First-principles data

DFT (PBEsol) gives the (10-10) h-BN-type magnesia surface (9.1 Å slab) a nearest-neighbor distance averaged over all atoms of 1.988 angstrom, a film thickness measured between the outermost atomic centers of 7.010 angstrom and a shortest interatomic distance of 1.966 angstrom.
DFT (PBEsol) predicts that a 2D sheet of ordered Sn<sub>0.4</sub>Ge<sub>0.6</sub>S<sub>1.4</sub>Se<sub>0.6</sub> (remark: doubtful) has an ionization energy of 5.99 eV.
PET-OMAD-S (machine-learned potential) predicts that orthorhombic ordered PbSi<sub>1.5</sub>Ge<sub>2.5</sub> [Imm2, orthorhombic] has a Θ<sub>D</sub> (elastic) of 253.7 K.
DFT (PBE) gives the (111) nickel surface (8.0 Å slab) (remark: doubtful: it includes the strain energy of another functional's geometry) a surface formation energy of 1.91 J/m2. Experimentally, Ni (fcc, Fm-3m) has a mean surface energy of 2.27 J/m² (best value, extrapolated to 0 K).
DFT (PBE) gives the (11-20) hexagonal CoRh surface [P-6m2, hexagonal] (8.0 Å slab) an E<sub>vac</sub> − E<sub>F</sub> of 4.42 eV.
RPBE gives the (001) rocksalt lithium hydride surface (10.1 Å slab) a surface formation energy of 0.23 J/m2.
DFT (PBE) gives PdCd3 [Pm-3m] a DOS within ~0.4 eV of E<sub>F</sub> of 0.320 states/eV per atom.
PBE+D3(BJ) predicts that monoclinic ordered PbSn<sub>0.5</sub>Si<sub>0.5</sub>Cl<sub>6</sub> [C2, monoclinic] has a ΔH<sub>f</sub> of -1.15 eV per atom.